Simulation summary

At the r2SCAN+rVV10 on rescaled PBEsol geometries level, the step along [1-11] on the (110) surface of Ta (Im-3m) (unreconstructed, one layer high, from the vicinal (4 3 -1) surface with terraces 9.4 Å wide) (remark: run without spin, though a magnetic state lies lower; such dipoles came out smaller than the few measured ones) shows a step dipole moment per period (positive if it lowers the work function) of 0.402 D.